Computed values

At the r²SCAN level, As2 Ba1 O8 Zr1 in No. 12 shows a bulk over shear modulus of 1.59, a longitudinal sound speed of 4.66 km/s, a transverse sound speed of 2.73 km/s, a mean sound speed of 3.02 km/s, a Debye temperature of 357 K and a minimum lattice thermal conductivity of 0.88 W/(m K).
According to r²SCAN, La2AgAu4Ga3 in P-4m2 (remark: metallic, and in good metals electrons carry most of the heat) has a bulk over shear modulus of 5.64, a longitudinal sound speed of 3.34 km/s, a transverse sound speed of 1.26 km/s, a mean sound speed of 1.43 km/s, a Debye temperature of 154 K and a minimum lattice thermal conductivity of 0.42 W/(m K).
At the r²SCAN+U level, Al1 Cr1 Ni1 O4 in No. 91 shows a bulk over shear modulus of 2.14, a longitudinal sound speed of 8.55 km/s, a transverse sound speed of 4.58 km/s, a mean sound speed of 5.12 km/s, a Debye temperature of 714 K and a minimum lattice thermal conductivity of 2.2 W/(m K).
According to r²SCAN, SrScZn17 in R3m (remark: metallic, and in good metals electrons carry most of the heat) has a bulk over shear modulus of 1.65, a longitudinal sound speed of 4.73 km/s, a transverse sound speed of 2.74 km/s, a mean sound speed of 3.04 km/s, a Debye temperature of 362 K and a minimum lattice thermal conductivity of 0.91 W/(m K).